Computed values

We ran r2SCAN on HSE06 geometries on Ga on Hf's site next to Ta on Hf's site in HfZrO4 in Pc (polar orthorhombic phase, Hf and Zr in alternate (001) planes, charge +1, spin 1/2, about C1 symmetry, nucleus: O with 1 Hf at 2.03 Å, 1 Ga at 2.04 Å and 1 Zr at 2.16 Å, 2.53 Å from the atom with the most spin) (remark: a lower, rearranged state exists) and found that its ¹⁷O quadrupolar coupling constant C$_Q$ is -2.11 MHz and its Voronoi spin population of the atom is 0.135 electrons.
When W on Ga's site with added H near the interface of amorphous Al2O3 on β-Ga2O3(-201) (depth 2.3 Å in β-Ga$_2$O$_3$ (from interface 1)) is calculated with DFT (r2SCAN) (remark: one site in one model; the passivant doesn't stay bonded at the defect; its depth differs with its charge; this method missed its lab check), the equilibrium O-H bond length, charge state +3 is 0.973 Å, the harmonic O–H stretching wavenumber in charge state +3 is 3618 1/cm, the anharmonic ν(O-H), q = +3 is 3423 1/cm, the harmonic vibrational frequency of the O-D stretch, charge +3 is 2634 1/cm and the O-D local vibrational mode (LVM) frequency with anharmonic correction, charge state +3 is 2530 1/cm.
We ran hybrid DFT (HSE06) on substitutional Pd on the Ti site in tetragonal strontium titanate (charge -2, spin 1, about Ci symmetry, nucleus: Ti with 6 O at 1.80 to 2.02 Å, 3.9 Å from the atom with the most spin, mean of 4 alike) (remark: hardly checked against measurements for such a metal; much of the isotropic part may be the PAW potential's error; some of the distortion may be the host's own; the orbital term is left out, and may be large) and found that its principal titanium-47 hyperfine parameter closest to zero is -2.98 MHz, its principal titanium-47 hyperfine parameter of intermediate magnitude is -3.07 MHz, its principal value of A(⁴⁷Ti) with the largest magnitude is -4.88 MHz and its core spin-polarisation contribution to the ⁴⁷Ti Fermi contact term is 0.79 MHz.
We ran hybrid DFT (HSE06) on Si on Hf's site next to Ti on Hf's site in HfO2 in Pca21 (charge -3, spin 3/2, about C1 symmetry, nucleus: Hf with 7 O at 2.09 to 2.19 Å, 3.91 Å from the atom with the most spin) (remark: hardly checked against measurements for such a metal; a state with opposed spins is lower; the ground state is unsure; the electron may be partly the host's own; the isotropic part lacks core polarization) and found that its smallest-magnitude principal value of the ¹⁷⁷Hf hyperfine tensor is 3.38 MHz, its hafnium-177 hyperfine interaction tensor eigenvalue with the middle absolute value is 3.66 MHz and its ¹⁷⁷Hf A-tensor eigenvalue of largest magnitude is 4.08 MHz.